Computed values

Q: What does r²SCAN give for an Au_{Pb} center in PZT 50/50 (R3m, no. 160) (site 3a, first coordination shell 9 × O, average site–O distance 2.77 Å) (remark: this charge state isn't settled)?
A: The Au–Zr nearest-neighbour bond length for charge -3 is 3.06 Å and the off-center displacement of Au (charge state -3) is 0.32 Å.